In experiments on GaP (F-43m), the bulk modulus is 89 GPa (cubic). With DFT (PBEsol), we obtain for zinc-blende gallium monophosphide a bulk modulus B_0 of 85 GPa.
Calculations on Cd₃STe₃Zn (R3m) with DFT (PBEsol) yield a bulk modulus B_0 of 48 GPa.